DFT results

CuGaSe2 containing 10^19 P atoms/cm³, grown at 850 °C, anion richness 1 (0 = anion-poor, 1 = anion-rich) and copper share 1; VASP (PBEsol with hybrid band edges) (remark: in holes, at the solubility limit); log10 of the doping limit per cm³: 11.76